Calculations on aqueous-phase Si–N bond breaking by H$_{3}$PO$_{4}$ in silicon nitride modeled by the Si(NH$_{2}$)$_{3}$-NH$_{2}$ cluster (3 additional explicit water molecules, 1 M etchant, associative mechanism, second alternative to the lowest pathway found) with ωB97M-V/C-PCM//B3LYP-D4 (remark: this method missed its lab check; ωB97M-V's Si-N barriers are far below those from measured etch rates) yield a free energy of activation ΔG$_{act}$ (25 °C, max. rise from reactants or any prior minimum) of 42.1 kJ mol⁻¹. Calculations on Si–H bond scission by OH⁻(aq) in the SiGe model cluster Si(GeH$_{3}$)F$_{2}$–H (3 additional explicit waters, etchant concentration 1 mol/L, associative mechanism, alternative to the lowest-energy path located) with r2SCAN-D4/SMD//B3LYP-D4 (remark: this method missed its lab check; rough, as a constrained structure stands in for a saddle) yield a free energy of activation ΔG$_{act}$ (25 °C, max. rise from reactants or any prior minimum) of 60.4 kJ mol⁻¹. With r2SCAN-D4/SMD//B3LYP-D4, we obtain for the hydrolytic splitting of the SiF$_{3}$-OB(OH)$_{2}$ cluster (borosilicate glass model) at its Si-O linkage by H$_{3}$O⁺ in acidic aqueous solution (3 additional explicit waters, etchant concentration 1 mol/L, associative mechanism, alternative to the lowest-energy path located) (remark: this method missed its lab check; rough, as a constrained structure stands in for a saddle; probably too high, as the hydronium must stay beside the bond) a free energy of activation ΔG$_{act}$ (25 °C, max. rise from reactants or any prior minimum) of 70.4 kJ mol⁻¹. Calculations on the breaking of the Ge-Si bond in a cluster model of SiGe, GeH$_{3}$-SiH$_{3}$, on reaction with HF$_{2}$⁻ in the aqueous phase (direct mechanism with no adduct intermediate, 3 additional explicit waters, etchant concentration 1 mol/L) with DLPNO-CCSD(T)/CBS//B3LYP-D4 plus ωB97M-V/SMD solvation (remark: this method missed its lab check; ωB97M-V's barriers for Ge and SiGe are far above those from measured etch rates) yield a free energy of activation ΔG$_{act}$ (25 °C, max. rise from reactants or any prior minimum) of 175.9 kJ mol⁻¹ and a per-bond log10 TST rate (rate in s⁻¹) for 1 M etchant at T = 25 °C of -18.0. Calculations on the aqueous cleavage of the Si-N bond of Si(NH2)2(OH)-NHSiH3 (a cluster model of silicon nitride) by H3PO4 with H3O⁺ (3 further explicit waters, etchant at 1 mol/L, its parts already together, associative path) with ωB97M-V/C-PCM//B3LYP-D4 (remark: this method missed its lab check; probably overstates the barrier, as another protonated group would leave first; ωB97M-V's Si-N barriers are far below those from measured etch rates) yield a free energy of activation ΔG$_{act}$ (25 °C, max. rise from reactants or any prior minimum) of 63.9 kJ mol⁻¹ and a log₁₀(k$_{TST}$/s⁻¹) per bond (25 °C, [preassociated etchant] = 1 M) of 1.6. Calculations on HF-mediated Si–O bond scission in the SiO$_{2}$ model cluster SiF$_{3}$-OSi(OH)$_{3}$ in water (3 additional explicit H₂O, etchant at 1 mol L⁻¹, associative reaction path) with ωB97M-V/SMD//B3LYP-D4 (remark: this method missed its lab check) yield a free energy of activation ΔG$_{act}$ (25 °C, max. rise from reactants or any prior minimum) of 27.2 kJ mol⁻¹ and a per-bond log10 TST rate (rate in s⁻¹) for 1 M etchant at T = 25 °C of 8.0. Calculations on Si–Si bond cleavage by aqueous OH⁻ at the (100)-like SiH$_{2}$-Si edge site of the H-terminated Si10 cage cluster (3 additional explicit H₂O, etchant at 1 mol L⁻¹, associative reaction path) with r2SCAN-D4/SMD//B3LYP-D4 (remark: this method missed its lab check) yield a free energy of activation ΔG$_{act}$ (25 °C, max. rise from reactants or any prior minimum) of 52.5 kJ mol⁻¹ and a per-bond log10 TST rate (rate in s⁻¹) for 1 M etchant at T = 25 °C of 3.6. With LC-ωPBE-D3(BJ)/SMD//B3LYP-D4, we obtain for the aqueous-phase attack of the OH⁻ ion that cleaves the Si–N bond of Si(NH₂)₃-NHSi(OH)₃ (a cluster representing silicon nitride) (associative attack at 1 molar etchant, with 3 more water molecules included explicitly) (remark: this method missed its lab check; ωB97M-V's Si-N barriers are far below those from measured etch rates) a free energy of activation ΔG$_{act}$ (25 °C, max. rise from reactants or any prior minimum) of 51.6 kJ mol⁻¹ and a per-bond log10 TST rate (rate in s⁻¹) for 1 M etchant at T = 25 °C of 3.8.